Simulation summary

## Hf5Si4 in P41212, Ti_Hf (6-fold site), site fraction 1/20
r²SCAN+SOC results
density of states within about 0.4 eV of the Fermi level: 0.489 states/eV per atom

## CuFe2Pd6 in Fmmm
PBEsol results
density of states within about 0.2 eV of the Fermi level: 0.833 states/eV per atom
spin polarisation near the Fermi level: -63.23 %
largest spin moment on one atom: 3.214 μB

## HfPdTe4 in P-3m1, I substituting for Te (next to 3 Pd), 1 in 16
r²SCAN+rVV10 results
substitution energy: 0.01 eV

## InGa3Se4 in P1
r²SCAN+D3(BJ) results
lattice constant a: 7.624 Å
lattice constant b: 7.637 Å
lattice constant c: 16.73 Å